Computed values

When N substituting for O (site 2 of 3) in BaSrHf2O6 (Cmmm) (16.7% N) is calculated with RPBE, the net spin moment of the cell is 1 μB and the largest spin moment on one atom is 0.569 μB.
When a free-standing 2D crystal of WO2 (tungsten oxide) (R3m, No. 160) (2 ML) is calculated with DFT-PBE, the electron affinity is 5.33 eV.
We ran DFT-PBE on the (10-10) surface of InTe (P63/mmc) (11.2 Å film) and found that its work function is 4.56 eV.
When In substituting for Si in SnSiGe2 (R3m) (1 in 7) is calculated with PET-MAD-S 1.6 (machine-learned potential), the substitution energy is -0.30 eV.